Simulation summary

According to r²SCAN+rVV10, PtO2(O2) (space group C2/m, #12) has an average frequency weighted by the Pt partial VDOS of 204 cm^-1 and an average frequency weighted by the O partial VDOS of 439 cm^-1.

At the r²SCAN+rVV10 level, RbAuI3 (space group C2/m) shows an average frequency weighted by the Rb partial VDOS of 51 cm^-1, an average frequency weighted by the Au partial VDOS of 84 cm^-1 and an average frequency weighted by the I partial VDOS of 74 cm^-1.

At the r2SCAN level, Nd3BeCrS7 (space group P63, #173) shows an average frequency weighted by the Nd partial VDOS of 107 cm^-1, an average frequency weighted by the Be partial VDOS of 465 cm^-1, an average frequency weighted by the Cr partial VDOS of 226 cm^-1 and an average frequency weighted by the S partial VDOS of 240 cm^-1.

At the r²SCAN+rVV10 level, HgIn4As4Se (space group R3m, #160) shows a centroid of the phonon DOS of 137 cm^-1, a Debye temperature from the mean lattice vibrational frequency of 264 K, a width of the largest phonon bandgap of 21 cm^-1, a ZPE of 25.6 meV/atom and a specific heat capacity at constant volume cV (T = 298 K) of 0.229 J/(g K).